First-principles data

When Ge substituting for Al (site 3 of 4) in ScAlN2 [Pm] (1 in 8) is calculated with r2SCAN+D3(BJ), the theoretical widest gap near the Fermi level is 2.858 eV and the theoretical gap between filled and empty levels is 0.000 eV.
We ran DD-RSH-CAM on a neutral arsenic vacancy (V_As) (site 6 of 8) in ordered In₀.₁₂₅Ga₀.₃₇₅Al₀.₅As [Pm, monoclinic] (supercell size: 64 atoms) and found that its theoretical widest gap near the Fermi level is 0.660 eV, its net spin moment of the cell is 1 μB and its largest spin moment on one atom is 0.120 μB.
We ran DFT (r2SCAN) on alpha-Al₂O₃ and found that its theoretical widest gap near the Fermi level is 7.183 eV and its theoretical gap between filled and empty levels is 7.183 eV. Experimentally, it has a band gap of 8.7 eV (hR10, ceramic, >99% purity).
We ran hybrid DFT (HSE06) on a sheet of Hf2Zr3S7Se3 and found that its theoretical widest gap near the Fermi level is 1.587 eV and its theoretical gap between filled and empty levels is 1.587 eV.
We ran hybrid DFT (HSE06) on Rb3K3Pd3SiC5 [P31m] (middle pair) and found that its theoretical widest gap near the Fermi level is 1.216 eV and its theoretical gap between filled and empty levels is 1.216 eV.
When PbRb₄Br₆ [R-3c, rhombohedral] is calculated with hybrid DFT (HSE06), the theoretical widest gap near the Fermi level is 4.812 eV and the theoretical gap between filled and empty levels is 4.812 eV.
We ran OFR2 on a neutral Cu interstitial in SnGe7Se7Te [Pm] (32-atom cell) and found that its theoretical widest gap near the Fermi level is 0.647 eV and its theoretical gap between filled and empty levels is 0.000 eV.
We ran hybrid DFT (HSE06) on AuRbCsP [Amm2, orthorhombic] and found that its theoretical widest gap near the Fermi level is 1.285 eV and its theoretical gap between filled and empty levels is 1.285 eV.